Calculated properties

Within vdW-DF-C09, the Al2Mg(11-20) surface [#164] (7.4 Å thick layer) is found to have a work function of 3.37 eV.
Se on the S site in a sheet of tantalum disulfide (1 out of 24) was studied in PBE, where its work function equals 5.09 eV.
Within PBEsol, the (101) surface of SrFe2As2 [I4/mmm] (11.1 Å film) (remark: doubtful) is found to have a work function of 4.42 eV.
The (100) surface of Y2Pd2Pb [P4/mbm] (3.9 Å film) was studied in PBEsol, where its work function equals 3.45 eV.
A 2D form of Sn2VS6 [#12] (2L) was studied in PBE+D3(BJ), where its work function equals 5.94 eV.
the MoWN(100) surface [#119] (6.3 Å thick layer) was studied in r²SCAN, where its work function equals 3.99 eV.
Within PW91, the rhombohedral antimony(0001) surface (18.4 Å thick layer) is found to have a work function of 4.30 eV. Experimentally, Sb (rhombohedral, R-3m) has a work function of 4.6 eV.
The (100) surface of Ba2Sb [I4/mmm] (10.6 Å film) was studied in LDA, where its work function equals 0.91 eV.
A (11-20) film of PdTe (about 10 Å thick) was studied in LDA, where its work function equals 5.07 eV.
Within PBE, the Cr2MoSi6(001) surface [#21] (12.9 Å thick layer) (remark: doubtful) is found to have a work function of 4.28 eV.
Within LDA, the fcc cobalt(311) surface (10.4 Å thick layer) is found to have a work function of 4.84 eV. In experiments on Co (fcc, Fm-3m), the work function is 5 eV.
Within PBEsol, a (0001) surface slab of Al3Cu2 (film thickness ~10 Å) is found to have a work function of 4.27 eV.
the AlPt(110) surface [#123] (13.5 Å thick layer) was studied in PBEsol, where its work function equals 4.84 eV.
Within optB86b-vdW, a (110) surface slab of PbAuY (film thickness ~10 Å) is found to have a work function of 3.92 eV.
Within r²SCAN, the cobalt monoboride(001) surface [#62] (7.8 Å thick layer) is found to have a work function of 5.17 eV.
Neutral antisite Sb on the Te sublattice (next to 3 Ge and 3 Sb) in a sheet of GST124 (simulation box of 28 atoms) was studied in PBEsol (remark: doubtful), where its work function equals 5.13 eV.
The (001) surface of B20 CoSi [P213] (8.8 Å film) was studied in PBE, where its work function equals 4.50 eV. Measurements on CoSi (P213) find a work function of 4.87 eV (polycrystal).
Within r²SCAN, the TiHfN2(10-10) surface [#164] (10.5 Å thick layer) is found to have a work function of 4.08 eV.
A (10-11) film of Ni3S2 (about 12 Å thick) was studied in revPBE, where its work function equals 4.50 eV.
Within r²SCAN, the Co2Fe(001) surface [#63] (10.2 Å thick layer) is found to have a work function of 5.02 eV.
Within r²SCAN, the (010) surface of MnP-type PdSi [Pnma] (3.5 Å film) is found to have a work function of 4.66 eV.
Within PBE, the corundum-type titanium(III) oxide(0001) surface (9.3 Å thick layer) is found to have a work function of 3.19 eV. In the lab, Ti2O3 (R-3c) shows a work function of 3.9 eV (single crystal, (10-12) face, UHV cleaved).
Within LDA, the δ-tungsten mononitride(11-20) surface (8.5 Å thick layer) is found to have a work function of 4.74 eV. Measurements on WN (phase not stated) find a work function of 5 eV.
the C54 titanium disilicide(010) surface (6.1 Å thick layer) was studied in LDA, where its work function equals 4.73 eV. As measured, TiSi2 (Fddd) has a work function of 4 eV (approximate mid-value of reported values).
Within revPBE, the (010) surface of Nb2V2CN3 [Cm] (7.6 Å film) is found to have a work function of 3.23 eV.
Within BLYP, the AlRh3(0001) surface [#194] (8.6 Å thick layer) is found to have a work function of 4.46 eV.
Within PBE, P on the Se site in a sheet of SiSSe (1 out of 12) (remark: doubtful) is found to have a work function of 5.64 eV.
Within r²SCAN, the SnFeRu2(110) surface [#225] (8.7 Å thick layer) (remark: doubtful) is found to have a work function of 4.48 eV.
Within PBEsol, the (001) surface of CaBi2 [Cmcm] (6.8 Å film) is found to have a work function of 3.94 eV.
The (11-20) surface of RuIrCo [P3m1] (6.6 Å film) was studied in LDA, where its work function equals 4.88 eV.
the CuH2(100) surface [#136] (12.5 Å thick layer) was studied in LDA, where its work function equals 5.35 eV.
the AlSc4N5(100) surface [#12] (4.5 Å thick layer) was studied in r²SCAN, where its work function equals 3.57 eV.